DFT results

Calculations on the Sc-Cu-Ga compound Sc2CuGa8 (No. 123) with BEEF-vdW yield a mean atomic volume of 17.7 A^3/atom.